Calculated properties

| Compound | System | Method | Remark | Total electron impact ionisation cross-section at 50 eV [Å²] | Total electron impact ionisation cross-section at 70 eV [Å²] | Total electron impact ionisation cross-section at 100 eV [Å²] | Total electron impact ionisation cross-section at 200 eV [Å²] | Total electron impact ionisation cross-section at 500 eV [Å²] | Total electron impact ionisation cross-section at 1000 eV [Å²] |
|---|---|---|---|---|---|---|---|---|---|
| gaseous SnEt2 | name: diethyltin | binary-encounter-Bethe (BEB) theory on G0W0 levels//ωB97X-D3(BJ) | not checked against measurements | 17.2 | 17.5 | 16.5 | 12.5 | 7.06 | 4.21 |
| gaseous TeMePh | name: methyl(phenyl)tellurium | binary-encounter-Bethe (BEB) theory on G0W0 levels//ωB97X-D3(BJ) | not checked against measurements | 22.6 | 23.1 | 21.9 | 16.7 | 9.56 | 5.73 |